Q: What does ωB97X-D3(BJ) give for the product complex for the gas-phase ligand-exchange reaction WH3F3 + BH3 → WH4F2 + BH2F (calculated as a singlet)?
A: The B-F distance (bond that the reaction forms) is 1.35 Å and the B-F Mayer bond order (bond that the reaction forms) is 1.12.